anatase-structured TiO2–ZrO2 ordered as a (001) superlattice, cation planes per layer: 2 and 1 alternating, stress: 0, space group: C2/c, axes: ideal anatase cell, a ≤ b by LDA (remark: not checked against measurements; one mode may be slightly unstable) → cell length a 3.828 Å, b-axis lattice constant 3.828 Å, unit cell parameter c 9.834 Å, cell volume divided by the number of formula units 36.03 Å3, max. cell-angle deviation from 90° 0.2 degrees
rutile TiO2 with 3 B for Ti and 1 interstitial B in 16 formula units, lowest arrangement found, stress-free, space group P1, the ideal rutile cell's axes a ≤ b by PBEsol (remark: not checked against measurements; the rutile cell can't hold a distortion that may lower it) → cell length a 4.617 Å, b-axis lattice constant 4.677 Å, unit cell parameter c 2.862 Å, cell volume divided by the number of formula units 30.90 Å3, max. cell-angle deviation from 90° 0.3 degrees
CoSi (cobalt monosilicide) (P2_13), B20-type structure by PBEsol → a-axis length 4.388 Å [measured: a = 4.45 Å (cP8)]
perovskite SrZrO3 supercell of 8 formula units with 1 Sr replaced by Zr and another 1 Sr removed, energetically lowest arrangement found, zero-stress geometry, Pmm2, pseudocubic a ≤ b ≤ c (a shortest, c longest) by LDA (remark: not checked against measurements) → cell length a 3.993 Å, b-axis lattice constant 4.035 Å, unit cell parameter c 4.060 Å, cell volume divided by the number of formula units 65.42 Å3, average cation–anion–cation bond angle between linked octahedra 151.9 degrees
rock-salt ZnO with 1 Be for Zn in 16 formula units, stress-free, space group R3m, pseudocubic axes a ≤ b ≤ c by LDA (remark: not checked against measurements) → cell length a 4.208 Å, b-axis lattice constant 4.208 Å, unit cell parameter c 4.208 Å, cell volume divided by the number of formula units 18.63 Å3, max. cell-angle deviation from 90° 0.3 degrees
AlN:Zr with compensating cation vacancies, layered hexagonal with the layers fixed flat, cation-site fractions 6.25% Zr and 2.08% vacant, wz (0001) in-plane lattice, ε∥ = +1%, 1 SQS, Al44Zr3N48 by LDA (remark: not checked against measurements) → a-axis lattice parameter 3.165 Å, c lattice parameter 4.335 Å
Mg-Zr co-doped h-BN-like GaN (8.33% Mg, 8.33% Zr of cation sites), constrained to be planar, wz (0001) in-plane lattice, ε∥ = 0%, 1 SQS, Ga40Mg4Zr4N48 by LDA (remark: not checked against measurements) → a-axis lattice parameter 3.207 Å, c lattice parameter 4.923 Å
layered hexagonal ZnS doped with 33.3 cat% Cd, held flat, cell and ions relaxed to zero stress, single Zn32Cd16S48 SQS cell by LDA (remark: not checked against measurements) → a-axis lattice parameter 4.040 Å, c lattice parameter 5.634 Å
perovskite BaTiO3 with 1 C for Ti in 8 formula units, stress-free, space group R3m, pseudocubic axes a ≤ b ≤ c by r2SCAN+rVV10 (remark: not checked against measurements; functionals give different forms of the perovskite cell) → cell length a 4.020 Å, b-axis lattice constant 4.020 Å, unit cell parameter c 4.020 Å, cell volume divided by the number of formula units 64.94 Å3, average cation–anion–cation bond angle between linked octahedra 167.5 degrees, max. cell-angle deviation from 90° 0.7 degrees
zinc blende ZnO with Li on 4.17% of the cation sites and Y on 4.17% of the cation sites, stress-free, one quasi-random Zn44Li2Y2O48 cell by LDA (remark: not checked against measurements) → a-axis lattice parameter 4.510 Å
rock-salt CaO with 1 Ba for Ca in 16 formula units, stress-free, space group Im-3m, pseudocubic axes a ≤ b ≤ c by PBEsol (remark: not checked against measurements) → cell length a 4.820 Å, b-axis lattice constant 4.820 Å, unit cell parameter c 4.820 Å, cell volume divided by the number of formula units 27.99 Å3
zinc blende AlN with Be on 12.5% of the cation sites and Ge on 12.5% of the cation sites, stress-free, one quasi-random Al36Be6Ge6N48 cell by PBEsol (remark: not checked against measurements) → a-axis lattice parameter 4.339 Å